DFT results

ZnTiMoO6 [Cm] by LDA → shortest interatomic contact 1.720 Å
VMoH [Cm] by PBE → shortest interatomic contact 1.769 Å
SnSiO4 [C222_1] by PBEsol (remark: doubtful) → shortest interatomic contact 1.631 Å
Pt5PdSi3 [C2] by PBE → shortest interatomic contact 2.480 Å
YNbO4 [P2/c] by PBE → shortest interatomic contact 1.856 Å
PtCu2 [P2_1/m] by r²SCAN → shortest interatomic contact 2.553 Å
Ta5VC6 [C2/m] by LDA → shortest interatomic contact 2.136 Å
Sc5InN6 [C2/m] by PBEsol → shortest interatomic contact 2.186 Å
Ta3Ge2Si4 [C2] by PBE → shortest interatomic contact 2.563 Å
Sb4SeTe5 [Cm] by PBE → shortest interatomic contact 2.787 Å
Ge2Sc2Se2Te3 [Cm] by PBEsol → shortest interatomic contact 2.608 Å
(11-20)-oriented VGe2Sb surface [R3m], d_slab = 5.4 Å by PBEsol (remark: doubtful) → shortest interatomic contact 2.263 Å
Li2ScAg2 [C2/m] by PBEsol → shortest interatomic contact 2.550 Å
(100)-oriented Hf2GaSi surface [Pmn2_1], d_slab = 5.6 Å by PBEsol (remark: doubtful) → shortest interatomic contact 2.452 Å
Ag4SeTe [Pc] by r²SCAN → shortest interatomic contact 2.720 Å
Ni2Cu3 [C2/m] by PBE → shortest interatomic contact 2.510 Å